Computed values

When a surface Rh atom (bonded to 9 Rh, and to C and W of the adsorbate; 0.2 Å above the adsorbate-free surface's top heavy atom; one of 2 alike) beside reacted W(CO)6 (split into C4O4W (on Rh) and 2 × CO (on Rh)) on Rh(111) (clean surface) (adsorption density 1.01 nm⁻²) is calculated with r2SCAN ΔSCF on r2SCAN+rVV10 geometries (remark: its lab check passed, but had no case like this; other products may be lower), the core-level Rh 3d5/2 binding energy (from the Fermi level, calibrated to one measured line) is 306.97 eV, the core-level Rh 3d5/2 binding-energy shift (relative to the substrate's own line) is -0.25 eV, the initial-state part of the Rh 3d5/2 shift (relative to the substrate's own line) is -0.40 eV and the final-state (screening) part of the Rh 3d5/2 shift (relative to the substrate's own line) is 0.15 eV.